InGaZnO4 in the amorphous state, Ga atom (neighbours O at 1.85, 1.85 and 1.88 Å; nearest metal Ga at 2.78 Å; 1.86 Å from the defect) with the most spin in its sphere at an O vacancy holding one H (charge 0; as H on metal; the missing O was bonded to 1 Ga and 2 Zn; nearest metals Zn at 1.8 Å, Ga at 1.9 Å, Zn at 2.0 Å, Zn at 2.7 Å and Zn at 3.3 Å) / LAK on r2SCAN geometries (remark: a learned potential made the glass; it may ionize in a larger cell; this form is never the stable one in HSE06) / local s spin magnetization inside the PAW sphere: 0.132 electrons / spin-up minus spin-down p occupancy of the atom's PAW sphere: 0.125 electrons / local d spin magnetization in the PAW sphere: 0.003 electrons